Task: estimate the PBEsol on HSE06 geometries result for a substitutional Na impurity at the Zn site adjacent to a substitutional N impurity at the O site in zincite (zinc(II) oxide) (charge +2, spin 1, about C1 symmetry, nucleus: Zn with 3 O at 1.92 to 1.94 Å and 1 N at 2.10 Å, 2.1 Å from the atom with the most spin).
Answer: quadrupole coupling constant of ⁶⁷Zn 33.6 MHz and net spin within the atom's Voronoi cell 0.068 electrons